Simulation summary

We ran r²SCAN+rVV10 on HF(ads) on bare monoclinic-phase HfO2(001) (coverage 0.95 per nm², reacted: split into F (on Hf) and H (on O), 1 F-H bond opened) (remark: the surface is metastable, as it has a lower form) and found that its q_Bader(adsorbate), summed over its original atoms is -0.11 e and its adsorption-induced vacuum level shift is 0.23 eV.